Calculated properties

When V6RhPd (Pm-3) is calculated with r²SCAN, the magnetic moment is 0.00 μB/atom.

When TiRuO4 (Cmmm) is calculated with r²SCAN, the magnetic moment is 0.00 μB/atom.

When Ca4Ru6O19 (I23) is calculated with r²SCAN, the magnetic moment is 0.00 μB/atom.

When Sr2Cu(SeO3)3 (P-1) is calculated with r²SCAN, the magnetic moment is 0.00 μB/atom.

When Rb2NpO2Br4 (C2/m) is calculated with r2SCAN+rVV10, the magnetic moment is 0.00 μB/atom.

When namansilite (NaMnSi2O6) is calculated with r2SCAN+U, the magnetic moment is 0.40 μB/atom.

We ran r2SCAN+U on monoclinic iron(III) phosphate and found that its magnetic moment is 0.00 μB/atom.

When Sr2Ag(BO3)2 (C2/m) is calculated with r²SCAN, the magnetic moment is 0.00 μB/atom.